With DFT-r2SCAN, we obtain for monoclinic CaNd<sub>2</sub>Ga<sub>2</sub>O<sub>7</sub> in Cc, monoclinic a bulk modulus of 152 GPa. Calculations on cubic Ra<sub>3</sub>BiI<sub>3</sub> in Pm-3m, cubic with r2SCAN+rVV10 yield a bulk modulus of 21 GPa.